crystal; symmetry; system; functional; remark; isotropic ¹⁷⁷Hf hyperfine coupling a [MHz]; axial ¹⁷⁷Hf hyperfine coupling b (A∥ = a + 2b) [MHz]
m-HfO2; -; complex of a H interstitial defect and Hf-site Zr, charge 0, spin 1/2, about C1 symmetry, nucleus: Hf with 7 O at 2.04 to 2.26 Å, 5.67 Å from the atom with the most spin; PBEsol on HSE06 geometries; "hardly checked against measurements for such a metal; this charge is never the stable one; the isotropic part lacks core polarization"; 11.1; -0.32
HfZrO4; Pc; Al on Zr's site next to W on Hf's site, polar orthorhombic phase, Hf and Zr in alternate (001) planes, charge -3, spin 1, about C1 symmetry, nucleus: Hf with 7 O at 2.07 to 2.22 Å, 3.31 Å from the atom with the most spin; HSE06; "hardly checked against measurements for such a metal; the isotropic part lacks core polarization"; 4.98; 0.42